Calculated properties

| Compound | Symmetry | System | Functional | Maximum persistent local magnetic moment along one axis in the paramagnetic state (DMFT) [μ_B] |
|---|---|---|---|---|
| trigonal NiAu$_{3}$O$_{6}$ | P3$_{1}$21, trigonal | double counting: following, kelvin: 600 | r2SCAN+DMFT at 600 K, paramagnetic | 0.98 |